Computed values

Crystal & System & Theory & Result \\
\hline
gaseous SF4Cl⁻ & singlet, anion of: chlorotetrafluorosulfur & ωB97X-D3(BJ) & distance from the S centre to the nearest ligand F atom 1.574 angstrom; longest S–F distance from the central atom to a ligand 1.701 angstrom; S–Cl distance 2.500 angstrom; θ$_{min}$(Cl–S–F) 84 °; largest chlorine–sulfur–fluorine bond angle 175 °; smallest fluorine–sulfur–fluorine angle 86 ° \\
gaseous SF2Cl⁻ & singlet, anion of: chlorodifluorosulfur & ωB97X-D3(BJ) & distance from the S centre to the nearest ligand F atom 1.624 angstrom; longest S–F distance from the central atom to a ligand 1.735 angstrom; S–Cl distance 2.435 angstrom; θ$_{min}$(Cl–S–F) 88 °; largest chlorine–sulfur–fluorine bond angle 177 °; θ(F–S–F) 89 ° \\
gaseous SF3Br & name: bromotrifluorosulfur & ωB97X-D3(BJ) & distance from the S centre to the nearest ligand F atom 1.569 angstrom; longest S–F distance from the central atom to a ligand 1.668 angstrom; S–Br distance 2.178 angstrom; θ$_{min}$(Br–S–F) 89 °; largest bromine–sulfur–fluorine bond angle 104 °; smallest fluorine–sulfur–fluorine angle 87 ° \\